LiRaFeF$_6$ (P312) by DFT-PBEsol (remark: doubtful) → harmonic average of the effective mass of holes over crystal directions 5.864 m_0
Mg$_5$AgZn$_2$ (I4/mcm) by HSE03 → DOS within ~0.4 eV of E$_F$ 0.279 states/eV per atom
Hf$_3$ZrTiSe$_{10}$ (Cm), sheet, 2 layers by HSE06+D3 → cleavage energy 0.26 J/m²
ZrGeO4 (I41/amd) by hybrid DFT (HSE06) → bulk modulus 215 GPa [measured: ZrGeO4 (I41/a): bulk modulus 238 GPa]
In3Al2P5 (Cm) by hybrid DFT (HSE06) → min. internuclear distance 2.362 angstrom
Ba3ScHf2O9 (P-3m1), neutral O vacancy (next to 1 Hf and 1 Sc), 30-atom cell, from the pure elements by BEEF-vdW (remark: doubtful: it includes the strain energy of another functional's geometry) → formation energy 0.77 eV
La2CoAlO6 (R-3), Zn substituting for Co, 1 in 4 by DFT-PBEsol → total spin magnetic moment of the cell 1 μ_B, maximum local spin moment 0.259 μ_B
Ba₂AuN(112̄0) slab (R3m, no. 160), 4.0-Å-thick slab by hybrid DFT (HSE06) → calculated band gap 1.75 eV
Zn$_8$S$_5$Se$_3$ (Pmm2), arsenic-on-selenium substitution (AsSe) (site 2 of 2), 1 in 6 by hybrid DFT (HSE06) → calculated width of the largest electronic gap close to E$_F$ 1.913 eV, calculated energy gap between occupied and unoccupied states 0.000 eV
Ba3SiO5 (I4/mcm), Ti substituting for Ba (8-fold site), 1 in 12 by DFT (LDA) (remark: doubtful: it includes the strain energy of another functional's geometry) → energy of substitution 2.72 eV
W$_5$S$_7$Se$_3$, nitrogen-on-sulfur substitution (NS) (site 3 of 7) in a sheet, 1 in 14 by DFT (r2SCAN) (remark: doubtful) → total spin magnetic moment of the cell 0.333 μ_B, maximum local spin moment 0.064 μ_B
MgNiP (P4/nmm) by MACE-MPA-0 (machine-learned potential) → bulk modulus 105 GPa
YCuP (P$\bar{6}$m2) by DFT (r2SCAN) → cell volume per atom 17.5 Å3/atom
Ti$_3$VAl$_2$N$_2$(11$\bar{2}$0) surface (P3m1), 4.4 Å film by DFT (r2SCAN) → average nearest-neighbor distance 2.136 angstrom, extent of the slab's atomic coordinates along the surface normal 2.917 angstrom, min. internuclear distance 1.914 angstrom
Rh$_2$Cu (P$\bar{3}$m1), zinc-on-copper substitution (ZnCu), 1 in 9 by r2SCAN+rVV10 → DOS within ~0.4 eV of E$_F$ 1.123 states/eV per atom
Ta$_4$W$_3$Mo$_4$ (C2/m), neutral tungsten vacancy (VW) (next to 4 Mo, 2 Ta and 2 W), 44-atom cell, from the pure elements by rev-vdW-DF2 (remark: doubtful: it includes the strain energy of another functional's geometry) → formation energy 4.15 eV